When an Ag1 Pt2 Zn2(100) slab in P4/mbm (11.0 Å thick film) is calculated with HSEsol, the mean density of states in a window of roughly ±0.2 eV centred on EF is 0.208 states/eV per atom.
When Sn2PtS4Se2 in Cm is calculated with MS-PBEl, the theoretical bandgap energy is 1.37 eV.
When a Mg1 N4 W1 Zn2(100) slab in I-42m (7.0 Å thick film) is calculated with r²SCAN, the ionization potential (IP) is 5.92 eV.
When a (110) film of MgF2 (about 10 Å thick, with Br for the outermost F) is calculated with TASK, the electron affinity is 1.13 eV.
We ran r2SCAN+rVV10 on a Hf1 Si1 Ta1(001) slab in I4/mmm (14.5 Å thick film) (remark: doubtful: it includes the strain energy of another functional's geometry) and found that its γ_surf is 2.28 J m⁻².
When Au(Be) in behoite (BeH2O2) (site fraction 1/8) is calculated with GGA-PBEsol, the total spin magnetic moment of the cell is 1 μB and the maximum site-projected spin moment is 0.350 μB.
When a Ge1 Ni1 V1(010) slab in P2_1/m (10.1 Å thick film) is calculated with GGA-PBEsol, the E_vac − EF is 4.70 eV.
We ran SOGGA on an Ag4 Cu1(001) slab in Cmcm (6.0 Å thick film) (remark: doubtful: the k-mesh, or the interpolation on it, may be too coarse) and found that its mean density of states in a window of roughly ±0.2 eV centred on EF is 0.361 states/eV per atom.